DFT results

Crystal, System, Theory, Remark, Result
CCHCHCO adsorbed on Mo(110), -, RPBE//rev-vdW-DF2, the same calculation in rev-vdW-DF2 missed its lab check, "formation energy referenced to gas-phase CH4, H2O and H2 4.33 eV"
atomic H adsorbed on Ru(0001) precovered with 11.8 O per nm², 1.02 nm² cell, optB88-vdW//rev-vdW-DF2, the same calculation in rev-vdW-DF2 missed its lab check on clean surfaces, "ΔE_form, H2(g) reference -0.07 eV; adsorption energy difference from the bare surface (positive if weaker) 0.49 eV"
substitutional N at the O site in amorphous InGaZnO4 quenched at 270 K/ps, "at an O site originally bonded to Zn at 1.89 Å, Zn at 1.95 Å, Zn at 2.10 Å, In at 2.17 Å, Fermi level at the conduction band minimum, against ½N2 and ½O2", r2SCAN, "a learned potential made the glass; not checked against measurements, and a related check on crystals missed; one site in one model", formation energy in charge state +1 5.18 eV; formation energy in charge state -1 3.57 eV
interstitial O in amorphous In-Ga-Zn oxide (In:Ga:Zn = 3:1:1), "at a site where it rests at charge 0 as a peroxide ion, with O bonded to Zn at 1.96 Å, In at 2.22 Å, In at 2.26 Å, and O bonded to Ga at 2.03 Å, Zn at 2.05 Å, In at 2.59 Å, Fermi level at the conduction band minimum, against ½O2", HSE06, "a learned potential made the glass; not checked against measurements, and a related check on crystals missed; a single hole may be bound too weakly; one site in one model; a lower form of another sort isn't counted", formation energy in charge state -1 0.44 eV
adsorbed cyclo[CCH2CHCHCHCHCHCH] on the Si-terminated PtSi(011) surface (axes b < a < c), -, optB88-vdW//rev-vdW-DF2, the same calculation in rev-vdW-DF2 missed its lab check, formation energy relative to CH4(g) and H2(g) 7.81 eV
CH2CH2I* on Ir(111), -, RPBE//rev-vdW-DF2, the same calculation in rev-vdW-DF2 missed its lab check, "formation energy referenced to gas-phase CH4, HI and H2 1.79 eV"
CH3C(O)CHCHCHC adsorbed on Rh(211), -, rev-vdW-DF2, this method missed its lab check, "formation energy referenced to gas-phase CH4, H2O and H2 4.49 eV"
Cl on O's site in amorphous In-Ga-Zn oxide (In:Ga:Zn = 5:1:6), "at an O site originally bonded to Zn at 1.90 Å, Zn at 1.93 Å, In at 2.09 Å, Fermi level at the conduction band minimum, against ½Cl2 and ½O2", HSE06, "a learned potential made the glass; not checked against measurements; one site in one model; the ion has left its site, so it's more like an interstitial near a neutral vacancy; includes a lasting rearrangement of the glass", formation energy in charge state -1 3.33 eV
iPr-amd adsorbed on Si-terminated CoSi2(111), "iPr-amd: N,N'-diisopropylacetamidinate", optB88-vdW//rev-vdW-DF2, the same calculation in rev-vdW-DF2 missed its lab check, "formation energy referenced to gas-phase CH4, NH3 and H2 5.13 eV"
ring-C6 adsorbed on Si-terminated Mo3Si(110), ring-C6: a ring of bare carbon atoms, r2SCAN+rVV10//rev-vdW-DF2, the same calculation in rev-vdW-DF2 missed its lab check, formation energy relative to CH4(g) and H2(g) 12.54 eV
SiCl2N(CH3)2 adsorbed on Si-terminated tetragonal MoSi2(112), -, optB88-vdW//rev-vdW-DF2, the same calculation in rev-vdW-DF2 missed its lab check, "ΔEf (references: CH4(g), NH3(g), SiH4(g), HCl(g), H2(g)) -2.02 eV"
self-trapped holes (a peroxide at charge +2) in amorphous In-Ga oxide (In:Ga = 1:2), "on atoms within a few Å of an O site at the top of the valence band, originally bonded to Ga at 1.87 Å, In at 2.02 Å, In at 2.05 Å, Fermi level at the conduction band minimum, against the perfect film", HSE06, "a learned potential made the glass; not checked against measurements, and a related check on crystals missed; a single hole may be bound too weakly; one site in one model", formation energy in charge state +1 2.08 eV